HSE06 on r2SCAN geometries gives the 42 Zn atoms in amorphous In-Ga-Zn-O (In:Ga:Zn = 1:3:6) (pristine, quenched model 7) (remark: such values missed their lab check; a learned potential made the glass) a mean absolute ⁶⁷Zn quadrupolar coupling constant C_Q over all sites of 21.6 MHz, an average absolute nuclear quadrupole coupling constant (C_Q) of ⁶⁷Zn for the 38 sites with 4-fold oxygen coordination of 21.0 MHz and an average absolute nuclear quadrupole coupling constant (C_Q) of ⁶⁷Zn for the 3 sites with 5-fold oxygen coordination of 16.3 MHz.
HSE06 on r2SCAN geometries gives the 12 Zn atoms in a-In-Zn-O (cation ratio In:Zn = 5:1) (pristine, quenched model 3) (remark: such values missed their lab check; a learned potential made the glass) a mean absolute ⁶⁷Zn quadrupolar coupling constant C_Q over all sites of 18.7 MHz, an average absolute nuclear quadrupole coupling constant (C_Q) of ⁶⁷Zn for the 8 sites with 4-fold oxygen coordination of 20.6 MHz and an average absolute nuclear quadrupole coupling constant (C_Q) of ⁶⁷Zn for the 4 sites with 5-fold oxygen coordination of 15.1 MHz.
r2SCAN gives the 28 Zn atoms in amorphous In-Ga-Zn-O (In:Ga:Zn = 2:1:2) (pristine, quenched model 5) (remark: such values missed their lab check; a learned potential made the glass) a mean absolute ⁶⁷Zn quadrupolar coupling constant C_Q over all sites of 20.8 MHz, an average absolute nuclear quadrupole coupling constant (C_Q) of ⁶⁷Zn for the 23 sites with 4-fold oxygen coordination of 22.2 MHz and an average absolute nuclear quadrupole coupling constant (C_Q) of ⁶⁷Zn for the 5 sites with 5-fold oxygen coordination of 14.2 MHz.
HSE06 on r2SCAN geometries gives the 24 Zn atoms in amorphous In-Ga-Zn-O (In:Ga:Zn = 5:1:3) (pristine, quenched model 5) (remark: such values missed their lab check; a learned potential made the glass) a mean absolute ⁶⁷Zn quadrupolar coupling constant C_Q over all sites of 20.7 MHz, an average absolute nuclear quadrupole coupling constant (C_Q) of ⁶⁷Zn for the 17 sites with 4-fold oxygen coordination of 21.6 MHz and an average absolute nuclear quadrupole coupling constant (C_Q) of ⁶⁷Zn for the 7 sites with 5-fold oxygen coordination of 18.6 MHz.
r2SCAN gives amorphous In-Ga-Zn-O (In:Ga:Zn = 3:1:1) (defect-free) (remark: such values missed their lab check; a learned potential made the glass) a highest average absolute ⁶⁷Zn quadrupole coupling constant C_Q of 8 quenched models of 25.2 MHz, a 1σ inter-sample scatter of the mean ⁶⁷Zn NQCC magnitude, C_Q, over 8 quenched models of 2.1 MHz, a gallium-71 mean absolute C_Q (average of 8 quenched samples) of 16.9 MHz, a mean size of the quadrupole coupling C_Q of ⁷¹Ga, lowest of 8 quenched samples of 15.4 MHz, an average magnitude of the ⁷¹Ga quadrupole coupling constant C_Q, maximum of 8 quenched samples of 19.9 MHz and a 1σ scatter of the mean absolute C_Q = e²qQ/h of ⁷¹Ga over 8 quenched samples of 1.5 MHz.